Simulation summary

We ran PET-MAD-S 1.6 (machine-learned potential) on monoclinic CuPtLa3 (space group #12) (remark: without LO-TO splitting) and found that its highest zone-center phonon frequency is 180 cm⁻¹.
When rhombohedral NiTeS2 (space group #166) is calculated with PBEsol (remark: without LO-TO splitting), the highest zone-center phonon frequency is 329 cm⁻¹.
We ran PET-OMat-S (machine-learned potential) on tetragonal La5As4S (space group #139) (remark: without LO-TO splitting) and found that its highest zone-center phonon frequency is 209 cm⁻¹.
When monoclinic Cd3SSeTe (space group #9) is calculated with Stillinger-Weber (force field) (remark: without LO-TO splitting), the highest zone-center phonon frequency is 349 cm⁻¹.
When tetragonal NiIrBaAs2 (space group #119) is calculated with PBEsol (remark: without LO-TO splitting), the highest zone-center phonon frequency is 244 cm⁻¹.
We ran PBEsol on Ni2CuAl4 (space group R-3m) (remark: without LO-TO splitting) and found that its highest zone-center phonon frequency is 355 cm⁻¹.
We ran PBEsol on tetragonal CoCrTi2 (space group #123) (remark: without LO-TO splitting) and found that its highest zone-center phonon frequency is 327 cm⁻¹.
When Pt8Ag (space group P-31m) is calculated with PBEsol (remark: without LO-TO splitting), the highest zone-center phonon frequency is 193 cm⁻¹.
When rhombohedral GaNi2La (space group #166) is calculated with PBEsol (remark: without LO-TO splitting), the highest zone-center phonon frequency is 250 cm⁻¹.
We ran MACE-MPA-0 (machine-learned potential) on tetragonal Pt5YMg4 (space group #123) (remark: without LO-TO splitting) and found that its highest zone-center phonon frequency is 318 cm⁻¹.
When tetragonal Al5Cu3NiCo (space group #99) is calculated with PBEsol (remark: without LO-TO splitting), the highest zone-center phonon frequency is 381 cm⁻¹.
When V5Pd (space group C2/m) is calculated with SevenNet-l3i5 (machine-learned potential) (remark: without LO-TO splitting), the highest zone-center phonon frequency is 252 cm⁻¹.
We ran EAM (force field) on tetragonal Cu2Ag3 (space group #99) (remark: without LO-TO splitting) and found that its highest zone-center phonon frequency is 238 cm⁻¹.
We ran PET-MAD-S 1.6 (machine-learned potential) on monoclinic HfLi2K2Se4 (space group #12) (remark: without LO-TO splitting) and found that its highest zone-center phonon frequency is 423 cm⁻¹.
We ran PBEsol on hexagonal GaCuMn (space group #194) (remark: without LO-TO splitting) and found that its highest zone-center phonon frequency is 271 cm⁻¹.
We ran MEAM (force field) on monoclinic Pd2Co (space group #12) (remark: without LO-TO splitting) and found that its highest zone-center phonon frequency is 307 cm⁻¹.